DFT results

Calculations on the V-Cr-Mo-Al compound V3CrMoAl [I4/mmm, no. 139] with PBEsol yield a polycrystalline longitudinal elastic wave velocity vl of 6.633 km/s, a polycrystalline shear wave velocity of 3.345 km/s and a Debye temperature (elastic) of 470.4 K. With r2SCAN, we obtain for the (100) surface of MnFeCoNi [I-4m2] (5.2 Å film) a magnetization M of 2.3 μB/atom. With MACE-MPA-0 (machine-learned potential), we obtain for As3In4P [R-3m, no. 166] an isotropic shear modulus μ (Hill approximation) of 28.06 GPa, a VRH Young's modulus of 73.75 GPa, an elastic modulus C11 of 102.1 GPa, an elastic modulus C12 of 45.62 GPa, an elastic modulus C13 of 51.58 GPa and an elastic modulus C33 of 92.88 GPa. Calculations on AsGa4N2P(010) [Cm, no. 8] (7.1-Å-thick slab) with PBEsol yield a CBM depth below vacuum of 4.3 eV.